Calculated properties

TaSe2 (P-6m2), Cl substituting for Se (site 1 of 4), 1 in 24 by HSE06+D3(BJ) → DOS near E_F (about ±0.4 eV) 0.535 states/eV per atom